First-principles data

Crystal & Space group & Case & Theory & Result \\
\hline
akimotoite (MgSiO3) & R-3 & -1.5% uniaxial strain along [1-100] & r²SCAN & energy relative to the unstrained cell 2.623 meV/atom; uniaxial stress, positive in tension -6.090 GPa \\
CuO & R3m & +1.6% biaxial strain in the (0001) plane & SevenNet-0 (machine-learned potential) & energy relative to the unstrained cell 2.209 meV/atom; mean in-plane stress, positive in tension 1.927 GPa \\